Computed values

compound	space group	system	theory	remark	result
monoclinic HfO2	P21/c	Ta on Hf's site, charge +1	DFT (PBEsol)	-	on-site IFC of Ta (softest axis) 29.1 eV/Å²; on-site force constant of Ta along the intermediate principal axis 29.6 eV/Å²; largest eigenvalue of the on-site force-constant matrix of Ta 30.9 eV/Å²
zinc-blende InP	F-43m	tantalum dopant on an indium site (Ta_{In}), charge +2	HSE06 hybrid DFT	from a small supercell, whose images affect the defect strongly	isotropic on-site force constant of Ta 18.3 eV/Å²
3C-SiC	F-43m	tantalum dopant on a silicon site (Ta_{Si}), charge +1	DFT (PBEsol)	from a small supercell, whose images affect the defect strongly	isotropic on-site force constant of Ta 33.0 eV/Å²